| crystal | symmetry | system | method | result |
|---|---|---|---|---|
| tetragonal STO | - | Ag_Ti defect, charge -3, atom: Sr with 12 O at 2.55 to 3.04 Å, 3.3 Å from the defect | DFT (r2SCAN) | ground-state Bader charge of Sr 1.61 e; defect-induced change in the Bader charge on strontium -0.02 e |
| monoclinic zirconium dioxide | P21/c | (Si_Zr–Sr_Zr) defect complex, charge -2, atom: Sr with 7 O at 2.26 to 2.53 Å, part of the defect | DFT (r2SCAN) | ground-state Bader charge of Sr 1.59 e |